amorphous form of InGaZnO4, H atom (of a hydroxyl; nearest O at 1.046 and 1.56 Å; its O has Ga at 1.86 Å (which has 4 O), Ga at 1.91 Å (4 O)) at an O vacancy holding two H (charge +2; as one H on metal and a hydroxyl; the missing O was bonded to 1 In, 1 Ga and 1 Zn; nearest metals Zn at 1.9 Å, Ga at 2.0 Å, In at 2.5 Å, Ga at 2.7 Å and Ga at 3.1 Å) / LAK on r²SCAN geometries (remark: such values missed their lab check, which had only other elements; a learned potential made the glass) / ²H quadrupole coupling constant C_Q: 0.108 MHz / electric field gradient asymmetry parameter: 0.18